DFT results

| compound | symmetry | method | elastic tensor component C13 [GPa] | elastic tensor component C33 [GPa] | elastic tensor component C44 [GPa] | isotropic Poisson ratio (VRH) | longitudinal wave velocity of the polycrystalline aggregate [km s⁻¹] | polycrystalline shear wave velocity [km s⁻¹] |
|---|---|---|---|---|---|---|---|---|
| SrPbSeO6 | P312 | GGA-PBEsol | 48.18 | 99.46 | 36.41 | 0.309 | 4.869 | 2.558 |